{"formula": "Co2 Cu1 Ga4 Ir1", "sg": "R-3m", "xc": "PBEsol", "lowest zone-center optical phonon frequency (negative if imaginary) [cm^-1]": 58.80}